Calculations on a freestanding NW (wire axis ∥ [110], D = 0.81 nm) of ZrN (Fm-3m) (wire stoichiometry Zr7N7, 14 atoms in the 1D unit cell, temperature 300 K, axial current flow) with RPBE on rescaled r2SCAN geometries (remark: not checked against measurements) yield a ballistic Landauer conductance at μ − EF = -0.2 eV of 2.91 G₀, a ballistic Landauer conductance at μ − EF = -0.1 eV of 2.89 G₀, a ballistic Landauer conductance at μ − EF = +0.1 eV of 1.62 G₀ and a ballistic Landauer conductance at μ − EF = +0.2 eV of 2.39 G₀.

With PBEsol + non-self-consistent spin-orbit coupling on rescaled r2SCAN geometries, we obtain for a free-standing 0.81 nm diameter [111] nanowire of RuAl (Pm-3m) (20 atoms per repeat, as Al10Ru10, 300 K, current along the wire) (remark: not checked against measurements; functionals differ widely on its moments) a ballistic Landauer conductance of 2.50 G₀, a Sharvin conductance per unit cross section GSh/A of 0.379 ×10¹⁵ S/m², a bulk-normalized ballistic conductance per area of 0.279 and a (σ/τ)/(σ/τ)_bulk at equal constant τ of 0.0591.

Calculations on a free-standing 0.79 nm diameter [110] nanowire of Mo (Im-3m) (14 atoms per repeat, 300 K, current along the wire) with PBEsol on rescaled r2SCAN geometries (remark: not checked against measurements) yield a ballistic Landauer conductance of 8.28 G₀, a Sharvin conductance per unit cross section GSh/A of 1.32 ×10¹⁵ S/m², a bulk-normalized ballistic conductance per area of 1.07, a (σ/τ)/(σ/τ)_bulk at equal constant τ of 0.402 and a relative contribution of the majority spin channel to the total ballistic conductance of 36 %.

Calculations on a freestanding NW (wire axis ∥ [110], D = 0.93 nm) of NbP (I41md) (wire stoichiometry Nb10P10, 20 atoms in the 1D unit cell, temperature 300 K, axial current flow) with PBEsol + non-self-consistent spin-orbit coupling on rescaled r2SCAN geometries (remark: not checked against measurements; partly reconstructed from the ideal cut; functionals differ widely on its moments; the k-mesh may miscount a channel) yield a ballistic Landauer conductance of 4.47 G₀, a Sharvin conductance per unit cross section GSh/A of 0.519 ×10¹⁵ S/m², a bulk-normalized ballistic conductance per area of 8.04 and a (σ/τ)/(σ/τ)_bulk at equal constant τ of 4.16.

Calculations on a freestanding NW (wire axis ∥ [111], D = 1.31 nm) of Ag (Fm-3m) (55 atoms per unit cell, T = 300 K, transport along the wire axis) with r²SCAN (remark: not checked against measurements; the k-mesh may miscount a channel) yield a ballistic Landauer conductance at μ − EF = -0.2 eV of 9.37 G₀, a ballistic Landauer conductance at μ − EF = -0.1 eV of 8.80 G₀, a ballistic Landauer conductance at μ − EF = +0.1 eV of 10.3 G₀ and a ballistic Landauer conductance at μ − EF = +0.2 eV of 9.49 G₀.

Calculations on a free-standing 0.45 nm diameter [100] nanowire of TiAl (P4/mmm) (indices of the four-atom cell, 4 atoms per repeat, as Al2Ti2, 300 K, current along the wire) with RPBE on rescaled r2SCAN geometries (remark: not checked against measurements) yield a ballistic Landauer conductance at μ − EF = -0.2 eV of 2.01 G₀, a ballistic Landauer conductance at μ − EF = -0.1 eV of 1.98 G₀, a ballistic Landauer conductance at μ − EF = +0.1 eV of 1.82 G₀ and a ballistic Landauer conductance at μ − EF = +0.2 eV of 1.09 G₀.

Calculations on a freestanding NW (wire axis ∥ [110], D = 0.98 nm) of AlRh (Pm-3m) (wire stoichiometry Al12Rh12, 24 atoms in the 1D unit cell, temperature 300 K, axial current flow) with PBEsol on rescaled r2SCAN geometries (remark: not checked against measurements) yield a ballistic Landauer conductance at μ − EF = -0.2 eV of 5.41 G₀, a ballistic Landauer conductance at μ − EF = -0.1 eV of 6.72 G₀, a ballistic Landauer conductance at μ − EF = +0.1 eV of 5.63 G₀ and a ballistic Landauer conductance at μ − EF = +0.2 eV of 7.59 G₀.

Calculations on a free-standing 1.21 nm diameter [110] nanowire of IrAl (Pm-3m) (36 atoms per repeat, as Al18Ir18, 300 K, current along the wire) with PBEsol on rescaled r2SCAN geometries (remark: not checked against measurements; functionals differ widely on its moments) yield a ballistic Landauer conductance of 11.1 G₀, a Sharvin conductance per unit cross section GSh/A of 0.755 ×10¹⁵ S/m², a bulk-normalized ballistic conductance per area of 2.35 and a (σ/τ)/(σ/τ)_bulk at equal constant τ of 0.943.

With r²SCAN, we obtain for a freestanding NW (wire axis ∥ [111], D = 0.46 nm) of ScAl3 (Pm-3m) (wire stoichiometry Al5Sc2, 7 atoms in the 1D unit cell, temperature 300 K, axial current flow) (remark: not checked against measurements; partly reconstructed from the ideal cut; magnetic here, unlike the bulk, perhaps spuriously; its moments gain little, and may vanish with more k-points; a lower magnetic state may have been missed) a ballistic Landauer conductance of 1.40 G₀, a Sharvin conductance per unit cross section GSh/A of 0.643 ×10¹⁵ S/m², a bulk-normalized ballistic conductance per area of 1.18, a (σ/τ)/(σ/τ)_bulk at equal constant τ of 0.560 and a relative contribution of the majority spin channel to the total ballistic conductance of 64 %.

Calculations on a free-standing 0.64 nm diameter [111] nanowire of RhSi (P213) (20 atoms per repeat, as Rh10Si10, 300 K, current along the wire) with r²SCAN (remark: not checked against measurements) yield a ballistic Landauer conductance at μ − EF = -0.2 eV of 2.40 G₀, a ballistic Landauer conductance at μ − EF = -0.1 eV of 1.37 G₀, a ballistic Landauer conductance at μ − EF = +0.1 eV of 1.17 G₀ and a ballistic Landauer conductance at μ − EF = +0.2 eV of 0.525 G₀.

Calculations on a freestanding NW (wire axis ∥ [111], D = 0.42 nm) of AlPt (P213) (wire stoichiometry Al4Pt4, 8 atoms in the 1D unit cell, temperature 300 K, axial current flow) with r²SCAN (remark: not checked against measurements; partly reconstructed from the ideal cut; gapped, so only thermal carriers conduct and the value is very unsure) yield a ballistic Landauer conductance of 0.0002 G₀, a Sharvin conductance per unit cross section GSh/A of 0.0001 ×10¹⁵ S/m², a bulk-normalized ballistic conductance per area of 0.0004 and a (σ/τ)/(σ/τ)_bulk at equal constant τ of 0.0001.

Calculations on a freestanding NW (wire axis ∥ [100], D = 0.65 nm) of Ta (Im-3m) (6 atoms per unit cell, T = 300 K, transport along the wire axis) with r²SCAN (remark: not checked against measurements) yield a ballistic Landauer conductance at μ − EF = -0.2 eV of 6.12 G₀, a ballistic Landauer conductance at μ − EF = -0.1 eV of 7.35 G₀, a ballistic Landauer conductance at μ − EF = +0.1 eV of 7.61 G₀ and a ballistic Landauer conductance at μ − EF = +0.2 eV of 7.94 G₀.